DFT results

clean Si(111)-(2×2) with adatoms, neutral N atom on Si's site, 1.54 nm² surface cell; rev-vdW-DF2//r2SCAN+rVV10 (remark: r2SCAN+rVV10 missed its lab check; includes a rearrangement of the surface); segregation energy from layer 6 to the adatom position, negative if favored: -0.36 eV; sixth-to-top-layer segregation energy for the site under an adatom, negative if favorable: -1.02 eV; segregation energy L6 → L1 (3-fold), negative = favourable: -1.99 eV; segregation energy from the 6th to the 2nd atomic layer, negative if favorable: -1.14 eV; ΔE_seg from layer 6 to layer 3, negative when the atom prefers layer 3: -0.98 eV